Simulation summary

| Formula | Symmetry | Theory | Cell volume per atom [Å^3/atom] |
|---|---|---|---|
| PbVAsO6 | P312, #149 | DFT (PBEsol) | 12.7 |
| BeCd2SeTe2 | I-4m2, #119 | DFT (r2SCAN) | 28.7 |
| Ir12NiRu3 | Immm | PET-OMat-S (machine-learned potential) | 14.2 |
| MgHfZrZn | P4mm | PET-OMat-S (machine-learned potential) | 20.5 |
| UBi2O6 | P-3m1, #164 | DFT (r2SCAN) | 13.9 |
| WRuCoSi3 | Pmm2, #25 | DFT (r2SCAN) | 14.6 |
| AgZnAlTe3 | P1, #1 | DFT (r2SCAN) | 30.1 |
| Ni5Sn | Cmmm, #65 | MACE-MPA-0 (machine-learned potential) | 12.3 |
| Hf2N | P-3m1 | DFT (r2SCAN) | 15.5 |
| In2AlNP2 | Imm2 | hybrid DFT (HSE06) | 19.7 |
| MnNi4Si2Ge4 | I-42m | DFT (PBEsol) | 14.1 |
| Y2HfAs3 | C2/m, #12 | DFT (r2SCAN) | 22.7 |